Within r2SCAN+SOC, p-type transport in In2O7P2 (P2_1/c, monoclinic) (remark: The holes are so heavy that they may hop rather than move in bands, which the calculation assumes) is found to have an absolute Seebeck coefficient S(T = 900 K) at doping level N = 1e+18 cm⁻³ of 804 uV/K, an absolute Seebeck coefficient S(T = 900 K) at doping level N = 1e+19 cm⁻³ of 606 uV/K, an absolute Seebeck coefficient S(T = 900 K) at doping level N = 1e+20 cm⁻³ of 407 uV/K and an absolute Seebeck coefficient S(T = 900 K) at doping level N = 1e+21 cm⁻³ of 210 uV/K.
Within r2SCAN+SOC, CB electrons in cadmium metavanadate (C2/m, monoclinic) is found to have an absolute Seebeck coefficient S(T = 900 K) at doping level N = 1e+18 cm⁻³ of -848 uV/K, an absolute Seebeck coefficient S(T = 900 K) at doping level N = 1e+19 cm⁻³ of -649 uV/K, an absolute Seebeck coefficient S(T = 900 K) at doping level N = 1e+20 cm⁻³ of -451 uV/K and an absolute Seebeck coefficient S(T = 900 K) at doping level N = 1e+21 cm⁻³ of -254 uV/K.
Holes in Ba3WO6 (C2/m) was studied in HSE06+SOC, where its absolute Seebeck coefficient S(T = 900 K) at doping level N = 1e+18 cm⁻³ equals 774 uV/K, its absolute Seebeck coefficient S(T = 900 K) at doping level N = 1e+19 cm⁻³ equals 575 uV/K, its absolute Seebeck coefficient S(T = 900 K) at doping level N = 1e+20 cm⁻³ equals 380 uV/K and its absolute Seebeck coefficient S(T = 900 K) at doping level N = 1e+21 cm⁻³ equals 200 uV/K.
CB electrons in InLaOP (R-3m, rhombohedral) was studied in r2SCAN+SOC, where its absolute Seebeck coefficient S(T = 900 K) at doping level N = 1e+18 cm⁻³ equals -770 uV/K, its absolute Seebeck coefficient S(T = 900 K) at doping level N = 1e+19 cm⁻³ equals -572 uV/K, its absolute Seebeck coefficient S(T = 900 K) at doping level N = 1e+20 cm⁻³ equals -374 uV/K and its absolute Seebeck coefficient S(T = 900 K) at doping level N = 1e+21 cm⁻³ equals -186 uV/K.
P-type transport in KO12PS2Sb2 (P-1, triclinic) was studied in r2SCAN+SOC (remark: The holes are so heavy that they may hop rather than move in bands, which the calculation assumes), where its absolute Seebeck coefficient S(T = 900 K) at doping level N = 1e+18 cm⁻³ equals 784 uV/K, its absolute Seebeck coefficient S(T = 900 K) at doping level N = 1e+19 cm⁻³ equals 586 uV/K, its absolute Seebeck coefficient S(T = 900 K) at doping level N = 1e+20 cm⁻³ equals 387 uV/K and its absolute Seebeck coefficient S(T = 900 K) at doping level N = 1e+21 cm⁻³ equals 187 uV/K.
Within HSE06+SOC, p-type transport in thallium molybdenum telluride TlMo3Te3 (P6_3/m, hexagonal) is found to have an absolute Seebeck coefficient S(T = 900 K) at doping level N = 1e+18 cm⁻³ of 1 uV/K, an absolute Seebeck coefficient S(T = 900 K) at doping level N = 1e+19 cm⁻³ of 1 uV/K, an absolute Seebeck coefficient S(T = 900 K) at doping level N = 1e+20 cm⁻³ of 0 uV/K and an absolute Seebeck coefficient S(T = 900 K) at doping level N = 1e+21 cm⁻³ of -25 uV/K.
Within HSE06+SOC, p-type transport in sodium magnesium ruthenium hydride Na2Mg2RuH8 (Pbam, orthorhombic) is found to have an absolute Seebeck coefficient S(T = 900 K) at doping level N = 1e+18 cm⁻³ of 785 uV/K, an absolute Seebeck coefficient S(T = 900 K) at doping level N = 1e+19 cm⁻³ of 586 uV/K, an absolute Seebeck coefficient S(T = 900 K) at doping level N = 1e+20 cm⁻³ of 388 uV/K and an absolute Seebeck coefficient S(T = 900 K) at doping level N = 1e+21 cm⁻³ of 192 uV/K.
Within r2SCAN+SOC, CB electrons in strontium bismuth oxide Sr4Bi6O19 (I23, cubic) (remark: The undoped crystal's own electrons and holes change the coefficient by 10 μV/K or more up to 10¹⁹ per cm³ at 900 K, and the second set's often at heavier doping and lower temperature too. Those values hang on the gap, and on giving electrons and holes the same relaxation time. r2SCAN usually makes a gap too narrow. HSE06 gives these bands a gap of 1.57 eV) is found to have an absolute Seebeck coefficient S(T = 900 K) at doping level N = 1e+18 cm⁻³ of -377 uV/K, an absolute Seebeck coefficient S(T = 900 K) at doping level N = 1e+19 cm⁻³ of -309 uV/K and an absolute Seebeck coefficient S(T = 900 K) at doping level N = 1e+20 cm⁻³ of -144 uV/K.